Computed values

a-Si3N4 surface bearing 4.3 NH2 groups and 4.3 NH groups per nm², reaction [C2H3O2]* + MoCl5 → Cl* + [C2H3O2]MoCl4 at a full inhibitor layer of acetic acid (bound by AcOH + NH2* → C2H3O2* + NH3; 4.3 per nm²), less one molecule per cell,, lateral cell area 1.16 nm², under 10 Pa of gas
functional: transition-state theory on rev-vdW-DF2//r2SCAN+rVV10
remark: not checked against measurements; its edge-sharing tetrahedra may be unusually reactive; one patch of a glass that a learned potential made; the slab has a lower form; with estimated vibrations
log10 of the rate constant of the reaction from the adsorbed state in s⁻¹ (400 °C): -2.9

a-Al2O3 with a surface OH coverage of 7.2 per nm², reaction O-[C5H15N2Si]* + MoO2Cl2 → O-MoO2Cl* + [C5H15N2Si]Cl at a full inhibitor layer of tris(dimethylamino)(methyl)silane (bound by SiMe(NMe2)3 + H* → SiC5H15N2* + C2H7N; 1.8 per nm²), less one molecule per cell,, lateral cell area 1.11 nm², under 10 Pa of gas
functional: transition-state theory on HSE06-D3(BJ)//r2SCAN+rVV10
remark: not checked against measurements; an unconfirmed saddle; one patch of a glass that a learned potential made; the slab has a lower form; with estimated vibrations
log10 of the rate constant of the reaction from the adsorbed state in s⁻¹ (400 °C): 4.5

clean (110) facet of Mo, reaction [C4H9S]* + Ru(EtCp)2 → EtCp* + [C4H9S]Ru(EtCp) (Ru(EtCp)2 = bis(ethylcyclopentadienyl)ruthenium) at a full inhibitor layer of butanethiol (bound by BuSH → C4H9S* + ½ H2; 5.9 per nm²), less one molecule per cell,, lateral cell area 1.54 nm², under 10 Pa of gas
functional: transition-state theory on rev-vdW-DF2//r2SCAN+rVV10
remark: not checked against measurements; a structure isn't fully relaxed; from a constrained structure, not a true saddle; with estimated vibrations
log10 of the rate constant of the reaction from the adsorbed state in s⁻¹ (250 °C): -35.0

amorphous MoO3 with 4.1 OH per nm² (a model of molybdenum's native oxide), reaction [C6H6N]* + HfCl4 → Cl* + [C6H6N]HfCl3 at a full inhibitor layer of aniline (bound by aniline + OH* → C6H6N* + H2O; 2.7 per nm²), 1.46 nm² cell, gas at 10 Pa
functional: transition-state theory on rev-vdW-DF2//r2SCAN+rVV10
remark: not checked against measurements; from a constrained structure, not a true saddle; one patch of a glass that a learned potential made; the products lie above the transition state; with estimated vibrations
log10 of the rate constant of the reaction from the adsorbed state in s⁻¹ (250 °C): -2.2

a-HfO2 with a surface OH coverage of 6.7 per nm², reaction [C2H5O]* + Ru(EtCp)2 → EtCp* + [C2H5O]Ru(EtCp) (Ru(EtCp)2 = bis(ethylcyclopentadienyl)ruthenium) at a full inhibitor layer of ethanol (bound by EtOH + OH* → C2H5O* + H2O; 5.9 per nm²), less one molecule per cell,, lateral cell area 1.19 nm², under 10 Pa of gas
functional: transition-state theory on ωB97M-V//r2SCAN+rVV10
remark: not checked against measurements; from a constrained structure, not a true saddle; one patch of a glass that a learned potential made; with estimated vibrations
log10 of the rate constant of the reaction from the adsorbed state in s⁻¹ (250 °C): -43.3

bare W(110), reaction [C4H4N]* + Mo(CO)6 → [C4H4N]Mo(CO)5* + CO at a full inhibitor layer of pyrrole (bound by pyrrole → C4H4N* + ½ H2; 4.7 per nm²), less one molecule per cell,, 1.48 nm² cell, gas at 10 Pa
functional: transition-state theory on optB88-vdW//r2SCAN+rVV10
remark: not checked against measurements; from a constrained structure, not a true saddle; with estimated vibrations
log10 of the rate constant of the reaction from the adsorbed state in s⁻¹ (250 °C): -21.5

a-Ta2O5 with a surface OH coverage of 4.7 per nm², reaction O-H* + Hf(NMe2)4 → O-Hf(NMe2)3* + HNMe2 (Hf(NMe2)4 = tetrakis(dimethylamido)hafnium) at a full inhibitor layer of (dimethylamino)trimethylsilane (bound by SiMe3(NMe2) + H* → SiC3H9* + C2H7N; 3.9 per nm²), lateral cell area 1.27 nm², under 10 Pa of gas
functional: transition-state theory on HSE06-D3(BJ)//r2SCAN+rVV10
remark: not checked against measurements; from a constrained structure, not a true saddle; one patch of a glass that a learned potential made; the slab has a lower form; with estimated vibrations
log10 of the rate constant of the reaction from the adsorbed state in s⁻¹ (250 °C): -45.9

amorphous TiO2 with 4.1 OH per nm², reaction MoCl5 → MoCl4* + Cl* at a full inhibitor layer of bis(dimethylamino)dimethylsilane (bound by SiMe2(NMe2)2 + H* → SiC4H12N* + C2H7N; 2.0 per nm²), less one molecule per cell,, 1.46 nm² cell, gas at 10 Pa
functional: transition-state theory on optB88-vdW//r2SCAN+rVV10
remark: not checked against measurements; from a constrained structure, not a true saddle; one patch of a glass that a learned potential made; with estimated vibrations
log10 of the rate constant of the reaction from the adsorbed state in s⁻¹ (400 °C): 8.7

AlN(0001) with θ(NH2) = 0.75 and θ(NH3) = 0.25 per top-layer Al atom, reaction N-H* + Ru(C6H6)(chd) → N-Ru(C6H6)(chd·H)* (Ru(C6H6)(chd) = (benzene)(1,3-cyclohexadiene)ruthenium), lateral cell area 1.00 nm², under 10 Pa of gas
functional: transition-state theory on HSE06-D3(BJ)//r2SCAN+rVV10
remark: r2SCAN+rVV10 missed its lab check on sticking probabilities; a lower path may exist; the polar slab has an unscreened field
log10 of the rate constant of the reaction from the adsorbed state in s⁻¹ (250 °C): -10.9

a-SiO2 with a surface OH coverage of 4.1 per nm², reaction [C8H11O2Si]* + Ru(tmm)(CO)3 → [C8H11O2Si]Ru(tmm)(CO)2* + CO (Ru(tmm)(CO)3 = tricarbonyl(trimethylenemethane)ruthenium) at a full inhibitor layer of trimethoxy(phenyl)silane (bound by SiPh(OMe)3 + H* → SiC8H11O2* + CH4O; 2.1 per nm²), less one molecule per cell,, lateral cell area 1.45 nm², under 10 Pa of gas
functional: transition-state theory on optB88-vdW//r2SCAN+rVV10
remark: not checked against measurements; an unconfirmed saddle; one patch of a glass that a learned potential made; the reference layer relaxed to a lower form; the slab has a lower form; with estimated vibrations
log10 of the rate constant of the reaction from the adsorbed state in s⁻¹ (250 °C): -10.6

amorphous Si2N2O with 1.7 NH2, 3.4 OH and 3.4 NH per nm², reaction Hf(NMe2)4 → HfC8H24N4(H)* (in which the surface's O-H bond parts, with what it took from the surface in brackets; Hf(NMe2)4 = tetrakis(dimethylamido)hafnium), 1.18 nm² cell, gas at 10 Pa
functional: transition-state theory on ωB97M-V//r2SCAN+rVV10
remark: r2SCAN+rVV10 missed its lab check on sticking probabilities; crowded by its periodic images; from a constrained structure, not a true saddle; its edge-sharing tetrahedra may be unusually reactive; one patch of a glass that a learned potential made; the adsorbed molecule has a nearly broken bond; the slab has a lower form; with estimated vibrations
log10 of the rate constant of the reaction from the adsorbed state in s⁻¹ (250 °C): 11.1

clean (111) facet of Cu, reaction [C4H9S]* + CoCp2 → C5H5* + [C4H9S]Co(C5H5) (CoCp2 = bis(cyclopentadienyl)cobalt) at a full inhibitor layer of butanethiol (bound by BuSH → C4H9S* + ½ H2; 6.1 per nm²), lateral cell area 1.48 nm², under 10 Pa of gas
functional: transition-state theory on rev-vdW-DF2//r2SCAN+rVV10
remark: not checked against measurements; an inhibitor lifts off the surface, over an unknown barrier; from a constrained structure, not a true saddle; with estimated vibrations
log10 of the rate constant of the reaction from the adsorbed state in s⁻¹ (250 °C): -28.6

clean (0001) facet of Ru, reaction Ru(EtCp)(NC4H4) → Ru(EtCp)* + NC4H4* (Ru(EtCp)(NC4H4) = (ethylcyclopentadienyl)(pyrrolyl)ruthenium) at a full inhibitor layer of acetic acid (bound by AcOH → C2H3O2* + ½ H2; 7.6 per nm²), lateral cell area 1.57 nm², under 10 Pa of gas
functional: transition-state theory on rev-vdW-DF2//r2SCAN+rVV10
remark: not checked against measurements; a structure isn't fully relaxed; a surface atom is drawn up, over an unknown barrier; from a constrained structure, not a true saddle; its electronic state is in doubt; the inhibitors move aside, over an unknown barrier; with estimated vibrations
log10 of the rate constant of the reaction from the adsorbed state in s⁻¹ (250 °C): -64.5

clean (100) surface of TiN, reaction ethanedithiol → C2H5S2* + H* (by S-H scission, with the H going to the surface's N; ethanedithiol = 1,2-ethanedithiol), lateral cell area 1.16 nm², under 10 Pa of gas
functional: transition-state theory on optB88-vdW//r2SCAN+rVV10
remark: r2SCAN+rVV10 missed its lab check on sticking probabilities; its electronic state is in doubt
log10 of the rate constant of the reaction from the adsorbed state in s⁻¹ (250 °C): 11.1

H–Si(110) (every top-layer Si singly H-terminated), reaction Si-H* + Si2H6 → Si-SiH2(SiH3)* + H2, lateral cell area 1.25 nm², under 10 Pa of gas
functional: transition-state theory on ωB97M-V//r2SCAN+rVV10
remark: r2SCAN+rVV10 missed its lab check on sticking probabilities; with estimated vibrations
log10 of the rate constant of the reaction from the adsorbed state in s⁻¹ (250 °C): -15.3

hydroxylated monoclinic ZrO2(-111), with 4.5 bridging OH per nm², reaction O-H* + Ru(tmm)(CO)3 → O-Ru(CO)3(tmm·H)* (Ru(tmm)(CO)3 = tricarbonyl(trimethylenemethane)ruthenium) at a full inhibitor layer of butanethiol (bound by BuSH + OH* → C4H9S* + H2O; 3.0 per nm²), 1.33 nm² cell, gas at 10 Pa
functional: transition-state theory on HSE06-D3(BJ)//r2SCAN+rVV10
remark: not checked against measurements; with estimated vibrations
log10 of the rate constant of the reaction from the adsorbed state in s⁻¹ (250 °C): -0.2